{"formula": "am-Ga₂O₃", "case": "Ga atom (bonded to 4 O; 2.51 Å from the defect) at interstitial H (charge -1; as a hydroxyl; nearest metals Ga at 2.5 Å, Ga at 2.5 Å, Ga at 2.7 Å, Ga at 2.9 Å and Ga at 3.1 Å)", "xc": "HSE06 on r2SCAN geometries", "remark": "such values missed their lab check; a learned potential made the glass; metals trap two of the electrons", "quadrupole interaction constant C_Q of the ⁷¹Ga nucleus [MHz]": 20.9}
{"formula": "amorphous In-Ga-O with In:Ga = 1:5", "case": "Ga atom (bonded to 4 O; 3.06 Å from the defect) at an O vacancy holding one H (charge -1; as H on metal; the missing O was bonded to 1 In and 2 Ga; nearest metals Ga at 1.7 Å, In at 1.8 Å, Ga at 2.2 Å, Ga at 3.2 Å and Ga at 3.3 Å)", "xc": "DFT-r2SCAN", "remark": "such values missed their lab check; a learned potential made the glass; metals trap two of the electrons, and in HSE06 such forms are almost never as stable as charge +1", "quadrupole interaction constant C_Q of the ⁷¹Ga nucleus [MHz]": -8.3, "EFG tensor asymmetry": 0.13}
{"formula": "amorphous Ga-Zn-O with Ga:Zn = 2:1", "case": "Ga atom (bonded to 4 O; 3.82 Å from the defect) at interstitial H (charge -1; as a hydroxyl; nearest metals Ga at 2.4 Å, Zn at 2.5 Å, Zn at 2.6 Å, Zn at 2.6 Å and Ga at 2.7 Å)", "xc": "HSE06 on r2SCAN geometries", "remark": "such values missed their lab check; a learned potential made the glass; metals trap two of the electrons; includes a lasting rearrangement of the glass", "quadrupole interaction constant C_Q of the ⁷¹Ga nucleus [MHz]": -18.9}
{"formula": "amorphous Ga-Zn-O with Ga:Zn = 1:1", "case": "Ga atom (bonded to 4 O at 1.82 to 1.87 Å), melt-quench model no. 7, without defects", "xc": "r2SCAN with semicore states", "remark": "such values missed their lab check; a learned potential made the glass", "quadrupole interaction constant C_Q of the ⁷¹Ga nucleus [MHz]": 9.5}
{"formula": "amorphous In-Ga oxide (In:Ga = 1:2)", "case": "Ga atom (bonded to 4 O; 3.15 Å from the defect) at interstitial H (charge -1; as H on metal; nearest metals Ga at 1.8 Å, In at 2.0 Å, In at 2.7 Å, Ga at 3.2 Å and In at 3.4 Å)", "xc": "LAK on r2SCAN geometries", "remark": "such values missed their lab check; a learned potential made the glass; usually not the lowest form at this charge", "quadrupole interaction constant C_Q of the ⁷¹Ga nucleus [MHz]": 24.9}
{"formula": "amorphous 1:1:2 indium-gallium-zinc oxide", "case": "Ga atom (bonded to 4 O; 2.43 Å from the defect) at interstitial H (charge -1; as H on metal; nearest metals Ga at 1.7 Å, Zn at 1.8 Å, Zn at 2.3 Å, Ga at 2.4 Å and Ga at 3.5 Å)", "xc": "DFT-r2SCAN", "remark": "such values missed their lab check; a learned potential made the glass; usually not the lowest form at this charge", "quadrupole interaction constant C_Q of the ⁷¹Ga nucleus [MHz]": 16.6, "EFG tensor asymmetry": 0.19}
{"formula": "amorphous 1:3:2 indium-gallium-zinc oxide", "case": "Ga atom (bonded to 4 O and 1 H; to 4 O without the defect; 1.92 Å from the defect) at interstitial H (charge -1; as H on metal; nearest metals Zn at 1.6 Å, Ga at 1.9 Å, Ga at 2.7 Å, Zn at 2.7 Å and Zn at 3.6 Å)", "xc": "DFT-r2SCAN", "remark": "such values missed their lab check; a learned potential made the glass; usually not the lowest form at this charge", "quadrupole interaction constant C_Q of the ⁷¹Ga nucleus [MHz]": -27.5, "EFG tensor asymmetry": 0.14}
{"formula": "amorphous In-Ga-O with In:Ga = 3:1", "case": "Ga atom (bonded to 4 O at 1.80 to 1.91 Å), melt-quench model no. 8, without defects", "xc": "LAK on r2SCAN geometries", "remark": "such values missed their lab check; a learned potential made the glass", "quadrupole interaction constant C_Q of the ⁷¹Ga nucleus [MHz]": -25.0}
{"formula": "amorphous Ga-Zn-O with Ga:Zn = 5:1", "case": "Ga atom (bonded to 5 O at 1.88 to 2.07 Å), melt-quench model no. 7, without defects", "xc": "LAK on r2SCAN geometries", "remark": "such values missed their lab check; a learned potential made the glass; the sign means little, as η is near 1", "quadrupole interaction constant C_Q of the ⁷¹Ga nucleus [MHz]": -22.6}
{"formula": "amorphous 1:4:1 indium-gallium-zinc oxide", "case": "Ga atom (bonded to 4 O at 1.80 to 1.86 Å), melt-quench model no. 6, without defects", "xc": "r2SCAN with semicore states", "remark": "such values missed their lab check; a learned potential made the glass", "quadrupole interaction constant C_Q of the ⁷¹Ga nucleus [MHz]": -19.6}
{"formula": "amorphous 3:2:1 indium-gallium-zinc oxide", "case": "Ga atom (bonded to 4 O and 1 H; to 6 O without the defect; 1.77 Å from the defect) at an O vacancy holding one H (charge -1; as H on metal; the missing O was bonded to 1 In, 2 Ga and 1 Zn; nearest metals Ga at 1.8 Å, In at 1.9 Å, Ga at 2.3 Å, Zn at 2.3 Å and Ga at 3.5 Å)", "xc": "DFT-r2SCAN", "remark": "such values missed their lab check; a learned potential made the glass; metals trap two of the electrons, and in HSE06 such forms are almost never as stable as charge +1; the sign means little, as η is near 1", "quadrupole interaction constant C_Q of the ⁷¹Ga nucleus [MHz]": -11.4, "EFG tensor asymmetry": 0.95}
{"formula": "amorphous 1:2:1 indium-gallium-zinc oxide", "case": "Ga atom (bonded to 4 O; 3.45 Å from the defect) at an O vacancy (charge 0; the missing O was bonded to 1 In and 2 Zn; nearest metals Zn at 1.6 Å, In at 1.6 Å, Zn at 1.9 Å, Ga at 3.4 Å and Ga at 3.6 Å)", "xc": "DFT-r2SCAN", "remark": "such values missed their lab check; a learned potential made the glass", "quadrupole interaction constant C_Q of the ⁷¹Ga nucleus [MHz]": 21.9, "EFG tensor asymmetry": 0.81}
{"formula": "amorphous 2:1:3 indium-gallium-zinc oxide", "case": "Ga atom (bonded to 4 O at 1.83 to 1.87 Å) (the lower in coupling of 2 such), melt-quench model no. 4, without defects", "xc": "LAK on r2SCAN geometries", "remark": "such values missed their lab check; a learned potential made the glass", "quadrupole interaction constant C_Q of the ⁷¹Ga nucleus [MHz]": 5.2}
{"formula": "amorphous 1:3:6 indium-gallium-zinc oxide", "case": "Ga atom (bonded to 4 O; 2.88 Å from the defect) at interstitial H (charge +1; as a hydroxyl; nearest metals Zn at 2.3 Å, Zn at 2.4 Å, Ga at 2.5 Å, Zn at 2.6 Å and Ga at 2.7 Å)", "xc": "HSE06 on r2SCAN geometries", "remark": "such values missed their lab check; a learned potential made the glass", "quadrupole interaction constant C_Q of the ⁷¹Ga nucleus [MHz]": 11.5}
{"formula": "amorphous InGaZnO₄ generated with a cooling rate of 270 K/ps", "case": "Ga atom (bonded to 4 O; 3.47 Å from the defect) at an O vacancy with one H 3.5 Å away (charge -1; as H on metal; the missing O was bonded to 1 In and 3 Zn; the metals nearest to the vacant site are In at 1.6 Å, In at 1.8 Å, Zn at 2.0 Å, Zn at 3.6 Å and In at 3.9 Å)", "xc": "LAK on r2SCAN geometries", "remark": "such values missed their lab check; a learned potential made the glass; metals trap two of the electrons, and in HSE06 such forms are almost never as stable as charge +1; includes a lasting rearrangement of the glass", "quadrupole interaction constant C_Q of the ⁷¹Ga nucleus [MHz]": -10.8}
{"formula": "amorphous 2:3:1 indium-gallium-zinc oxide", "case": "Ga atom (bonded to 5 O; 3.64 Å from the defect) at an O vacancy with one H 2.9 Å away (charge -1; as H on metal; the missing O was bonded to 1 In and 2 Ga; the metals nearest to the vacant site are Ga at 1.4 Å, Ga at 1.6 Å, In at 2.2 Å, Ga at 2.8 Å and Ga at 3.5 Å)", "xc": "LAK on r2SCAN geometries", "remark": "such values missed their lab check; a learned potential made the glass; metals trap two of the electrons, and in HSE06 such forms are almost never as stable as charge +1", "quadrupole interaction constant C_Q of the ⁷¹Ga nucleus [MHz]": -15.0}
{"formula": "amorphous Ga-Zn oxide (Ga:Zn = 1:5)", "case": "Ga atom (bonded to 4 O; 2.53 Å from the defect) at interstitial H (charge +1; as a hydroxyl; nearest metals Zn at 2.5 Å, Ga at 2.5 Å, Zn at 2.5 Å, Zn at 2.6 Å and Zn at 2.7 Å)", "xc": "HSE06 on r2SCAN geometries", "remark": "such values missed their lab check; a learned potential made the glass", "quadrupole interaction constant C_Q of the ⁷¹Ga nucleus [MHz]": 27.8}